First-principles data

| Crystal | Symmetry | Functional | Result |
|---|---|---|---|
| monoclinic Rb$_{3}$CdB$_{5}$O$_{10}$ | P2$_{1}$/c | HSE06 | calculated band-gap energy 5.50 eV |
| monoclinic PdTe$_{2}$O$_{5}$ | C2/c | HSE06 | calculated band-gap energy 2.59 eV |
| orthorhombic CaPd$_{5}$Sb$_{2}$ | Immm | r²SCAN | Fermi-level density of states 0.60 per eV per atom |
| monoclinic Cu$_{2}$ZrTeSe$_{2}$ | C2/m | r²SCAN | band gap pressure coefficient -40.6 meV/GPa; calculated hydrostatic deformation potential of the gap (dE_g/dlnV) 2.17 eV; calculated rate of change of the minimum vertical gap with the natural logarithm of volume 1.53 eV; bulk modulus under hydrostatic loading 53.4 GPa |